Simulation summary

Calculations on CuAgAl2Te4 (space group P1) (+1% biaxial strain in the (001) plane) with HSE yield a calculated Eg (direct) of 0.820 eV, an energy difference ΔE with respect to the unstrained lattice of 1.357 meV per atom and an average of the two in-plane principal stresses (tension taken as positive) of 1.098 GPa.
Calculations on KFeAlH6 (space group P312) (on the lattice of KOsAlH6) with HSEsol yield a calculated Eg (direct) of 3.312 eV.
Calculations on C20H14S2 (space group P21/c, monoclinic) (at 2 GPa) with DD-RSH-CAM yield a calculated Eg (direct) of 2.325 eV.
With HSE06+D3, we obtain for β-GaS (space group P63/mmc) (+1.5% uniaxial strain along [11-20], other dimensions held) a calculated Eg (direct) of 2.630 eV, an orientationally averaged effective hole mass (harmonic average) of 0.551 m_e, an energy difference ΔE with respect to the unstrained lattice of 1.697 meV per atom and a σ (uniaxial, tension positive) of 1.791 GPa. When unstrained GaS (P63/mmc) is measured, the smallest direct gap is 2.83 eV (single crystal, 298 K, E0 reflection peak at zone centre, possibly excitonic, same for both polarizations).
With DFT-LDA, we obtain for Mg2YSbO6 (space group R3, rhombohedral) (sheared by +2.4% between the [0001] and [1-100] axes) a calculated Eg (direct) of 3.742 eV.
With HSE12, we obtain for Cs2KSnOF5 (space group I4mm, tetragonal) a calculated Eg (direct) of 5.216 eV.
Calculations on Lu2Se3 (space group R-3m) (on the lattice of Lu2S3) with HSE06+D3(BJ) yield a calculated Eg (direct) of 2.353 eV and a median optical transition energy E_med of 5.634 eV.
With HSE, we obtain for In6AlAs5Sb2 (space group R3m, rhombohedral) (using the In6AlP5Sb2 cell parameters) a calculated Eg (direct) of 0.209 eV.
Calculations on CsRbV2N4 (space group F-43m) (-3.6% biaxial strain in the (001) plane) with HSE yield a calculated Eg (direct) of 1.216 eV, an energy difference ΔE with respect to the unstrained lattice of 20.45 meV per atom and an average of the two in-plane principal stresses (tension taken as positive) of -5.157 GPa.
Calculations on Be2Si2BiAs3 (space group C2, monoclinic) with mTASK yield a calculated Eg (direct) of 1.510 eV.
With HSE, we obtain for Au2CdGeS3Se (space group Cm, monoclinic) a calculated Eg (direct) of 1.431 eV.
Calculations on NaLi2Rh3S6 (space group R-3, rhombohedral) (+0.8% [0001] uniaxial strain) with DSH yield a calculated Eg (direct) of 2.562 eV.